{"compound": "delafossite AgAlO2", "space_group": "R-3m", "method": "an optimally tuned hybrid (PBE-based, with a spin-orbit correction)", "computed excess of the least direct gap over the band gap, by the optimally tuned hybrid [eV]": 1.31}